Calculated properties

KNaRbIrH6 (F-43m)
functional: MS1
formation energy: -0.33 eV per atom

ZrTe (P-6m2), +1.5% uniaxial strain along [11-20], other dimensions held
functional: DFT-PBEsol
density of states within about 0.2 eV of the Fermi level: 0.155 states/eV per atom
mean Fermi velocity: 2.587 10⁵ m/s
energy relative to the unstrained cell: 2.281 meV/atom
uniaxial stress, positive in tension: 2.037 GPa